## CrMnO4 (space group Cmmm), at 5 GPa
PBEsol results
calculated band gap: 0.0 eV

## tetragonal CuInSn2P4 (space group I-4)
PET-OMAD-S (machine-learned potential) results
elastic constant C44: 42.23 GPa

## orthorhombic ordered W0.25Mo0.75Te2 (space group Pmm2)
r2SCAN+rVV10 results
volume: 26 Å³/atom

## trigonal CoAg2Al3 (space group P3m1), -2% axial strain in the [1-100] direction
MACE-MPA-0 (machine-learned potential) results
volume: 15 Å³/atom